Calculated properties

Formula, Symmetry, Method, Theoretical density [g/cm3], E_hull (compound itself excluded from the hull) [meV per atom], Cohesion energy [eV atom⁻¹], D(EF) [per eV per atom]
W4Ni2C, Fd-3m, r²SCAN, 16.17, 2, 7.05, 0.52